| formula | case | method | remark | NQCC C_Q for ¹⁷O [MHz] | η (EFG) |
|---|---|---|---|---|---|
| amorphous form of InGaZnO4 | O atom (bonded to 3 In and 1 Zn; 2.67 Å from the defect) at interstitial H (charge +1; as a hydroxyl; nearest metals Zn at 2.2 Å, In at 2.5 Å, In at 2.6 Å, Ga at 2.6 Å and In at 2.7 Å) | r²SCAN | such values missed their lab check; a learned potential made the glass | 2.40 | 0.80 |